Q: What does LAK give for thortveitite (Sc2Si2O7) (C2/m)?
A: The calculated smallest direct gap is 5.176 eV.